Calculated properties

| crystal | system | method | remark | quadrupole coupling C_Q of ¹¹⁵In [MHz] | field-gradient asymmetry η |
|---|---|---|---|---|---|
| amorphous In2O3 | In atom (neighbours O at 2.08, 2.13, 2.15, 2.18 and 2.20 Å; nearest metal In at 3.25 Å; 2.57 Å from the defect) at interstitial H (charge +1; as a hydroxyl; nearest metals In at 2.6 Å, In at 2.6 Å, In at 2.7 Å, In at 3.1 Å and In at 3.3 Å) | LAK on r2SCAN geometries | such values missed their lab check, which had only other elements; a learned potential made the glass | 275 | 0.34 |